Computed values

VASP (PBEsol with hybrid band edges) gives 4H-SiC:Al,N ([Al] = 10^20 cm⁻³, [N] = 10^19.7 cm⁻³, growth temperature 1700 °C, anion share 1) a log10 of the holes per cm³ of 15.60, an acceptor level of 0.354 eV and a supersaturation of 0.0835 eV.